First-principles data

Compound	System	Functional	Remark	net growth per cycle of cobalt at a deposition temperature of 300 °C [atoms/nm²]	net growth per cycle of silicon at a deposition temperature of 300 °C [atoms/nm²]
CoCl₂(TMEDA)/SiH₂Cl₂ thermal ALD process for CoSi on CoSi(100) with mixed Co/Si termination	doses: 10 Pa for 2 s then 100 Pa for 10 s, with 5 s purges, tmeda: tetramethylethylenediamine	a mean-field microkinetic model on r2SCAN+rVV10//rev-vdW-DF2 (worse than guessing on published processes)	this model missed its lab check; growth from the precursor alone may be false; the precursor already loosens a ligand as it lands; the model has no sink for the precursor's carbon, so any that stays limits growth; some by-products' volatility is assumed; the slab's lower magnetic state isn't used; self-limited growth, off the film's composition, with solid C favoured	5.6	11